Calculated properties

formula & symmetry & system & functional & remark & formation energy per atom [eV/atom] & experimental value \\
\hline
Hf3Zr2TiAg6 & Cmm2, orthorhombic & - & PET-MAD-S 1.6 (machine-learned potential) & - & -0.09 & - \\
CrHfF6 & I4/mmm, tetragonal & FM state & RPA@r2SCAN & - & -3.42 & - \\
LuNi2TaO6 & R3, rhombohedral & - & HSE06 & - & -2.56 & - \\
CuHfNS & R-3m, rhombohedral & - & PET-OMat-S (machine-learned potential) & - & -1.13 & - \\
SrYZn2Ga2 & P-3m1, trigonal & - & LDA & doubtful: it includes the strain energy of another functional's geometry & -0.52 & - \\
V2Ni3Pd3 & Fmmm, orthorhombic & - & r2SCAN+rVV10 & - & -0.15 & - \\
Sr2Bi2O2S3 & C2/m, monoclinic & - & LDA & doubtful: it includes the strain energy of another functional's geometry & -1.80 & - \\
BaSrCdLaTe4 & P2/m, monoclinic & - & r²SCAN & - & -1.54 & - \\
PbBeZn2Te4 & P3m1, trigonal & - & r²SCAN & - & -0.41 & - \\
NbMnPtAl & F-43m, cubic & - & PBEsol & - & -0.39 & - \\
WRu2Ni3Al4 & P4mm, tetragonal & - & SevenNet-0 (machine-learned potential) & - & -0.59 & - \\
Ti6AlSnC2 & Fm-3m & - & SOGGA & - & -0.67 & - \\
Hf3Pt & Pm-3n, cubic & - & RPA@r2SCAN & - & -0.51 & - \\
La4NbZrO10 & Amm2, orthorhombic & - & LDA & doubtful: it includes the strain energy of another functional's geometry & -3.52 & - \\
Pd3Ni3Ge2Si2 & Cm, monoclinic & - & HSE06 & doubtful: it includes the strain energy of another functional's geometry & -0.42 & - \\
ZrAuAl & Pnma, orthorhombic & - & PET-MAD-S 1.6 (machine-learned potential) & - & -0.71 & - \\
Mg4SnSe2Te3 & R3m & - & LDA & doubtful: it includes the strain energy of another functional's geometry & -0.89 & - \\
Zn4ScAlO7 & P6_3/mmc, hexagonal & - & r²SCAN & - & -2.40 & - \\
CoZn3 & I4/mmm, tetragonal & - & RPA@PBEsol & doubtful: it includes the strain energy of another functional's geometry & -0.01 & - \\
Co5Cu3 & Pmm2, orthorhombic & - & PET-OMat-S (machine-learned potential) & - & 0.13 & - \\
barium titanium sulfide & Pm-3m, cubic & - & RPA@r2SCAN & - & -1.91 & - \\
InGaSbAs & Pm, monoclinic & - & PBEsol & - & -0.13 & - \\
ScS4 & P4/mcc, tetragonal & - & PBEsol & - & -0.86 & - \\
MnIr4CuCd2 & P4/mmm, tetragonal & - & GAM & doubtful & 0.23 & - \\
barium hexafluoronickelate(IV) & R-3m, rhombohedral & - & PBEsol & - & -2.47 & - \\
tin carbide & P-6m2, hexagonal & - & PBEsol & - & 1.55 & - \\
Ba2CaAs2 & Cmc2_1, orthorhombic & - & MS1 & doubtful: it includes the strain energy of another functional's geometry & -1.23 & - \\
CIN & Pmmn, orthorhombic & - & rVV10 & - & 0.32 & CIN (R3m): formation enthalpy 39.71 kcal/mol (298 K) \\
Mg5NbO6 & C2/m & - & r²SCAN & doubtful: a missing or small moment may come from starting with too little spin, or none & -2.55 & - \\
Na4KI5 & R-3m, rhombohedral & - & SevenNet-0 (machine-learned potential) & - & -1.43 & - \\
BaLaAgS3 & Cmcm, orthorhombic & - & MACE-MPA-0 (machine-learned potential) & - & -1.68 & - \\
In7As3Sb4 & R3, rhombohedral & - & PBEsol & - & -0.12 & - \\